Compound  System  Theory  Remark  Ground-state partial charge on Hf from Bader analysis [e]  net Bader charge of the core-ionized hafnium atom, core-hole charge included [e]  max–min spread in initial-state Hf 4f7/2 chemical shifts among like atoms [eV]
surface-hydroxylated m-HfO2(-111) (2.3 OH_t and 2.3 OH_br per nm²)  surface Hf atom (bonded to 6 O, and to Cl of the adsorbate; 1.9 Å below the adsorbate-free surface's top heavy atom; one of 2 alike) beside intact adsorbed WCl6, areal coverage of 0.76 per square nanometer  r2SCAN on r2SCAN+rVV10 geometries  at best metastable, as a reacted form is lower; a bond of the surface opens  2.61  2.75  0.32